Calculated properties

Q: What does LC-ωPBE-D3(BJ)/SMD//B3LYP-D4 give for the aqueous cleavage of the Si-Ge bond of SiH-Ge at a corner of a ten-atom cage cut from silicon and capped with H, as on a (111) face, with Si elsewhere (a cluster model of SiGe) by F⁻ (3 further explicit waters, etchant at 1 mol/L, associative path) (remark: this method missed its lab check; no saddle was found, so a constrained structure stands in for it)?
A: The Gibbs energy of the Si–Ge cleavage transition state (TS2) at 25 °C measured from the reactants at infinite separation is 111.0 kJ mol⁻¹ and the Gibbs energy of the third activated complex (Si-O bond forming) minus the summed Gibbs energies of the individual reactants at 25 °C is 114.2 kJ mol⁻¹.

Task: estimate the r²SCAN ΔSCF on r²SCAN+rVV10 geometries result for a C atom (in C2H5Zn; bonded to 3 H and C) of reacted ZnEt2 (split into C2H5Zn (on Ga and O) and C2H5 (on Ga)) on pristine β-Ga2O3(010) (coverage 0.73 per nm²) (remark: its lab check passed, but had no case like this; the surface is metastable, as it has a lower form; other products may be lower).
Answer: C 1s core-level binding energy (CLBE, from the surface's pre-adsorption vacuum level, aligned to one measured peak) 290.59 eV

Q: What does RPBE on r²SCAN geometries give for vacancy-mediated Zn diffusion in NbN (space group P-6m2, no. 187) (on N's site, paired with a vacancy of N) (remark: the same calculation in r2SCAN missed its lab check)?
A: The diffusion activation energy at constant vacancy concentration is 2.13 eV.

Task: estimate the RPBE//r²SCAN+rVV10 result for the removal of one surface atom as H2O(g) on bixbyite-type Y2O3(111) prehydroxylated with 3.1 OH/nm² in bridge sites, after uptake of 1.0 HCl/nm² (1.94 nm² cell) (remark: not checked against measurements; a rebuilt layer, which a real surface needn't reach; an upper bound).
Answer: energy required for removal at the least strongly held site found, any ligands being taken from the surface 1.44 eV

Task: estimate the HSE06 result for Pt(i) in c-BAs (remark: a lower state may be missing; a further charge may be stable; this method missed its lab check).
Answer: highest stable defect charge state 1 e and lower end of the stable charge-state range 0.00 e

Task: estimate the r²SCAN ΔSCF result for an O atom (neighbours Ga at 1.90 Å (which has 4 O), Ga at 1.97 Å (3 O), In at 2.12 Å (6 O); 2.34 Å from the defect) at an O vacancy with one H 2.9 Å away (charge -1; as H on metal; the missing O was bonded to 4 Ga; the metals nearest to the vacant site are Ga at 1.4 Å, Ga at 1.5 Å, Ga at 2.4 Å, Ga at 3.5 Å and Ga at 3.8 Å) in indium gallium oxide (amorphous, 1 In per 5 Ga) (remark: not checked against measurements; a learned potential made the glass; metals trap two of the electrons, and in HSE06 such forms are almost never as stable as charge +1; without the cell's charged background, about 0.2 eV higher per unit of positive charge).
Answer: O 1s binding energy relative to the average for oxygen in the defect-free film -0.93 eV

Q: What does DLPNO-CCSD(T)/CBS//B3LYP-D4 plus ωB97M-V/SMD solvation give for the wet-chemical step in which aqueous HF2⁻ breaks the Si-Cl bond on post-halogen-etch silicon (modeled as the cluster Si(SiH3)3-Cl) (3 further explicit waters, etchant at 1 mol/L, associative path) (remark: this method missed its lab check)?
A: The free energy of the pre-reaction complex with respect to the isolated reactants at 25 °C is 24.8 kJ mol⁻¹, the activation free energy from the separated reactants to the first transition state (Si–F bond formation) at 25 °C is 25.0 kJ mol⁻¹, the ΔG of the adduct intermediate with respect to the separate reactants at 25 °C is -3.5 kJ mol⁻¹ and the product-complex free energy at 25 °C, referenced to the free reactants is -20.6 kJ mol⁻¹.

Task: estimate the RPBE on r²SCAN+rVV10 geometries result for a ferroelectric Pca2_1 Hf0.5Zr0.5O2(001) film sandwiched between Mo(110) electrodes under short-circuit conditions (8 cation planes thick, ordered alloy, bcc Mo strained to fit the film, abrupt single-domain model, polarization counted from cubic fluorite, polarized from bottom to top, with one added H atom between cation planes 1 and 2 from the bottom, one per 79 Å², neutral cell) (remark: not checked against measurements).
Answer: hydrogen insertion energy referenced to H2 at 0 K, uncorrected 1.21 eV

Q: What does r²SCAN+rVV10 give for a single Co adatom on the Mo(110) surface whose outermost layer is one-quarter Mg (remark: not checked against measurements; functionals disagree on its spin; the added element's arrangement is assumed)?
A: The lowest hopping diffusion barrier is 1.021 eV.

Task: estimate the r²SCAN+rVV10 on r²SCAN geometries result for the recoil ejection of Cl from the surface of initially bare Ge(100), with buckled dimers (p(2×2)), then modified (added HCl: 3.1 per nm²) (kick along the outward normal to the Cl atom, which has 1 Cl-Ge bond to the surface and is outermost, 1.28 nm² cell at 0 K) (remark: the same calculation in r2SCAN missed its lab check on differences between elements' cohesive energies).
Answer: energy to remove a neutral Cl atom to infinity without relaxation 3.72 eV

Task: estimate the HSE06 result for the B(C)-Sc(Si) complex in 4H-SiC (in its lowest form at each charge) (remark: not checked against measurements).
Answer: change in charged-state formation energy at EF = VBM, q = -1, hydrostatic ΔV/V = -1.5% 296 meV, change in charged-state formation energy at EF = VBM, q = -1, hydrostatic ΔV/V = +1.5% -292 meV, ΔE_form (-2% biaxial strain, (001) plane, q = -1, EF at VBM) 624 meV, ΔE_form (+2% biaxial strain, (001) plane, q = -1, EF at VBM) -839 meV, strain-induced shift in formation energy for the lowest-energy defect orientation, uniaxial stress along [100], -1% strain, q = -1, EF = E_VBM 44 meV and strain-induced shift in formation energy for the lowest-energy defect orientation, uniaxial stress along [100], +1% strain, q = -1, EF = E_VBM -235 meV

Task: estimate the r2SCAN result for the Pt(Si)-Li(i) complex in Si-I (charge -1, Cs symmetry, atom: the defect's Li, with 1 Pt and 9 Si as neighbours) (remark: the ground state's spin is unsure).
Answer: maximum eigenvalue of the atom's 3×3 on-site Hessian block (all other atoms frozen) 5.52 eV/Å², middle eigenvalue of the on-site force-constant matrix with all other atoms held fixed 4.02 eV/Å² and on-site force constant along the softest direction (all other atoms fixed) 4.01 eV/Å²

Q: What does rev-vdW-DF2 give for the band of the rock of CH3 bonded to Si (the 2nd highest in wavenumber of 3 such; 2 modes per cell) at the reacting site before the step O-SiMe3* + AlMe3 → O-AlMe2* + SiMe4 (earlier: SiMe3(NMe2) binds at O-H and loses NMe2 as HNMe2) on hydroxyl-covered (0001) face of alpha-Al2O3 with 15.3 bridged OH groups/nm² (1.4 nm² cell) (remark: such values missed their lab check in r2SCAN+rVV10)?
A: The intensity-weighted mean harmonic frequency is 744 1/cm.

Task: estimate the PBE0-D3(BJ)/SMD//B3LYP-D4 result for the In(OH)2(H2O)-OSi(OH)3 + HF2⁻ reaction in water (In–O bond breaking, In silicate cluster model) (3 further explicit waters, etchant at 1 mol/L, a path on which the metal first binds the new group) (remark: this method missed its lab check; the change with temperature is unreliable; the metal has fewer neighbors than in many solids, so may react far more easily than its film; the metal may hold too few waters; ωB97M-V's barriers on metals are below measured ones; forms with a further bridge, which can be much lower, were left out).
Answer: per-bond log10 TST rate (rate in s⁻¹) for 1 M etchant at T = 80 °C 7.5

Q: What does transition-state theory on HSE06-D3(BJ)//r²SCAN+rVV10 with a ωB97M-V cluster correction give for the reaction O-Sn(NMe2)(OH)2* + H2O → O-Sn(OH)3* + HNMe2 (co-reactant's ligand exchange; following O-H* + Sn(NMe2)4 → O-Sn(NMe2)3* + HNMe2 and then O-Sn(NMe2)3* + H2O → O-Sn(NMe2)2(OH)* + HNMe2 and then O-Sn(NMe2)2(OH)* + H2O → O-Sn(NMe2)(OH)2* + HNMe2; the grafted Sn is bonded to one O of the surface) on α-cristobalite SiO2(101) with 4.9 single silanols per nm² (1.63 nm² cell) (remark: r2SCAN+rVV10 missed its lab check on barriers; the products lie above the transition state)?
A: The log10 of the reaction rate per free site (s⁻¹) from the gas phase at 1 Torr and 300 °C is 4.8, the log10 of the reaction rate per free site (s⁻¹) from the gas phase at 1 Torr and 400 °C is 4.4, the log10(k/s⁻¹) from the adsorbed state at 100 °C is 9.1, the log10(k/s⁻¹) from the adsorbed state at 200 °C is 9.9, the log10(k/s⁻¹) from the adsorbed state at 300 °C is 10.4 and the log10(k/s⁻¹) from the adsorbed state at 400 °C is 10.8.

Task: estimate the DD-PBE0 on HSE06 geometries result for the Cu(Zn)-Si(Zn) complex in wurtzite ZnO (charge +2, spin 1/2, about C1 symmetry, nucleus: Cu with 3 O at 1.88 to 1.89 Å, part of the defect and with the most spin) (remark: transition-metal guests' couplings missed their lab check; the orbital term is left out, and may be large).
Answer: axial hyperfine parameter b of copper-63 (A∥ = a_iso + 2b) -279 MHz

Task: estimate the r²SCAN+rVV10//rev-vdW-DF2 result for the reaction cyclo[C(CH3)(SiH)CHCHCHCH]* → (MeCp)* + SiH* on Si-terminated ZrSi2(021) (axes c < a < b) (remark: not checked against measurements).
Answer: ΔE_rxn (species adsorbed separately) -0.70 eV

Q: What does HSE06 give for C on B's site next to a vacancy of B in h-BN (space group P63/mmc) (at the measured lattice, charge -1, spin 1/2, about Cs symmetry)?
A: The combined contribution of all boron atoms to the net spin magnetisation is 0.01 electrons, the combined contribution of all carbon atoms to the net spin magnetisation is 0.00 electrons and the combined contribution of all nitrogen atoms to the net spin magnetisation is 0.99 electrons.

Q: What does TASK give for a near-interfacial (V_O + H) defect in the a-Al2O3/bixbyite In2O3(001) heterostructure (0.0 Å into the amorphous Al2O3 from interface 2) (remark: one site in one model; the passivant doesn't stay bonded at the defect; includes a wider rearrangement of the stack; its depth differs with its charge; the same calculation in HSE06 missed its lab check)?
A: The +3/+1 transition level above the VBM of bixbyite In2O3 is 1.61 eV.

Q: What does r²SCAN molecular dynamics give for the recoil ejection of Br from the surface of hydroxylated monoclinic HfO2(-111), with 2.3 terminal OH and 2.3 bridging OH per nm², then modified (OH replaced by Br: 0.8 per nm²) (kick along the outward normal to the Br atom, which has 3 Br-Hf bonds to the surface and is outermost, 1.31 nm² cell at 0 K) (remark: not checked against measurements)?
A: The residual outward Ek of escaped Br (est., E_recoil = 5.966 eV) is 0.45 eV and the residual outward Ek of escaped Br (est., E_recoil = 7.398 eV) is 1.83 eV.

Q: What does PBE0-D3(BJ)//ωB97X-D3(BJ) give for dissociative electron attachment to gas-phase Cr(C2H4)(CO)4 producing Cr(C2H4)(CO)3⁻ and CO (remark: not checked against measurements; the double hybrid and the other functionals disagree)?
A: The thermochemical threshold at 0 K is 0.05 eV.

Q: What does DD-PBE0 give for interstitial H in amorphous In-Ga-Zn oxide (In:Ga:Zn = 1:3:2) (168-atom sample no. 6, Fermi level at the conduction band minimum, against ½H2) (remark: a learned potential made the glass; not checked against measurements)?
A: The formation energy at the most stable site in charge state -1 (hydride only at charge -1) is -0.05 eV.

Task: estimate the rev-vdW-DF2 result for an ordered monolayer of the thiol C11H22S (R-SH → RS* + ½ H2, R = undec-10-enyl) on (111) face of bare rhodium (4.02 molecules per nm², 1 per cell) (remark: this kind of calculation missed its lab check; such tilts were far too large).
Answer: cant angle of the chains from the surface normal 46 °

Q: What does ωB97M-V/SMD//B3LYP-D4 give for the second transition state in the aqueous cleavage of the Ge-O bond of Ge(GeH3)2(OH)-OGeH3 (a cluster model of germanium's native oxide) by HF (3 further explicit waters, etchant at 1 mol/L, associative path; at this point: Ge-O breaks)?
A: The bond order (Wiberg) of the Ge–O linkage to the departing fragment is 0.13, the charge of the central Ge in Knizia's intrinsic atomic orbital scheme is 0.94 e and the IAO-derived partial atomic charge on the O being displaced is -0.82 e.

Task: estimate the PBEsol on HSE06 geometries result for N on O's site next to Na on Mg's site in MgO (space group Fm-3m) (charge +3, spin 1/2, about C1 symmetry, nucleus: O with 1 N at 1.37 Å and 6 Mg at 2.18 to 2.47 Å, 1.37 Å from the atom with the most spin).
Answer: isotropic ¹⁷O hyperfine constant A_iso -6.26 MHz, ¹⁷O dipolar hyperfine coupling T (A∥ = a_iso + 2T) -26.0 MHz, ¹⁷O quadrupole coupling constant -11.7 MHz and ∫(ρ↑ − ρ↓) dV over the atom's Voronoi cell 0.147 electrons

Q: What does PBEsol give for Ti migration by the vacancy mechanism in zinc-blende ZnS (space group F-43m) (path: the lowest for long-range travel, on Zn's site, paired with a vacancy of Zn, charge 0) (remark: a rival form or path lies close; not checked against measurements)?
A: The minimum eigenvalue of ΔPij = Pij(saddle) − ⟨Pij(ground state)⟩, averaged over orientations, P being the elastic dipole tensor (positive for expansion) is -2.0 eV, the ΔP2 (ΔP1 ≤ ΔP2 ≤ ΔP3), principal values of the saddle-point elastic dipole minus the orientation-averaged ground-state dipole, positive = expansive is 2.7 eV and the maximum eigenvalue of the elastic dipole difference P_saddle − ⟨Pgs⟩, with ⟨ ⟩ the average over orientations (positive = expansive) is 4.1 eV.

Task: estimate the BEEF-vdW on rev-vdW-DF2 geometries result for an ordered monolayer of the carboxylic acid C11H5F17O2 (R-COOH → RCOO* + H*, R = 1H,1H,2H,2H-perfluorodecyl, H* on a surface anion) on bare tetragonal SrTiO3(001), TiO2-ended (1.65 molecules per nm², 1 per cell) (remark: not checked against measurements).
Answer: SAM formation energy per molecule vs the unfunctionalized surface and gas-phase precursor (negative if exothermic) -2.66 eV

Q: What does ωB97M-V//r²SCAN+rVV10 give for the reaction Sc* + 3 F* + 2 HI(g) → Sc vacancy + ScFI2(g) + 2 HF(g) at a top Sc atom (originally bonded to 5 F) on ScF3(100) slab at its fivefold-coordinated site (1.62 nm² cell) (remark: r2SCAN+rVV10 missed its lab check on which materials etch; includes a rearrangement of the surface; the vacancy's form may be peculiar to r2SCAN+rVV10)?
A: The total reaction energy per atom removed is 5.89 eV.

Q: What does ωB97M-V//r²SCAN+rVV10 give for the etch step *PH + HBr(g) → Br (on 1 Ga) + *PH-H (HBr splitting its H-Br bond; once the site has reacted with 1 HBr) on GaP(110) at zero adsorbate coverage (1.25 nm² cell) (remark: not checked against measurements)?
A: The ΔE from the separated reactants to the product is -0.74 eV.

Q: What does r²SCAN+rVV10 on rev-vdW-DF2 geometries give for an ordered monolayer of the amine C6H7N (R-NH2 → RNH2*, R = phenyl) on (111) face of bare aluminum (4.15 molecules per nm², 2 per cell) (remark: not checked against measurements; a thicker slab binds a little more weakly; not every molecule is bonded to the surface)?
A: The SAM formation energy per molecule vs the unfunctionalized surface and gas-phase precursor (negative if exothermic) is -0.91 eV.

Q: What does r2SCAN give for Os on Ti's site in TiC (space group Fm-3m) (remark: not checked against measurements)?
A: The solution energy of Os relative to bulk Os and bulk Ti is 3.33 eV.

Task: estimate the r2SCAN result for a Ga atom (bonded to 4 O; 3.74 Å from the defect) at interstitial H (charge -1; as a hydroxyl; nearest metals Zn at 2.5 Å, Ga at 2.5 Å, Ga at 2.6 Å, Ga at 2.6 Å and Ga at 2.8 Å) in gallium zinc oxide (amorphous, 5 Ga per 1 Zn) (remark: such values missed their lab check; a learned potential made the glass; metals trap two of the electrons).
Answer: ⁷¹Ga NMR quadrupolar coupling parameter C_Q -17.5 MHz and asymmetry parameter η of the electric field gradient tensor 0.67